First-principles data

ωB97X-D3(BJ) run on RuHF4 + H2 → RuH2F3 + HF TS (protolysis, gas phase), doublet path (remark: spin-contaminated) finished: r_Ru–F (breaking bond) = 2.02 Å, Mayer bond order of the breaking Ru–F bond = 0.55, length of the breaking H–H bond = 0.91 Å, MBO(H–H) for the bond being broken = 0.50, Ru···H separation in the nascent bond = 1.83 Å, Ru–H Mayer bond order (forming bond) = 0.47
ωB97X-D3(BJ) run on exchange reaction RuH3(O)F(g) + SiH4(g) → RuH4(O)(g) + SiH3F(g) (remark: a species has a lower, rearranged form) finished: d(Ru-F) for the reacting bond of reactant 1 = 1.88 Å, Mayer bond order of the reacting Ru-F bond in the first reactant = 0.72, Hirshfeld stockholder charge of the first reactant's ruthenium atom = 0.62 e
ωB97X-V run on the transition state of the gas-phase protolysis RuF5 + H2O2 → Ru(OOH)F4 + HF, quartet path finished: r_Ru–F (breaking bond) = 2.18 Å, Mayer bond order of the breaking Ru–F bond = 0.28, r_H–O (breaking bond) = 1.80 Å, Mayer bond order of the breaking H–O bond = 0.07, Ru···O separation in the nascent bond = 2.91 Å, Ru–O Mayer bond order (forming bond) = 0.11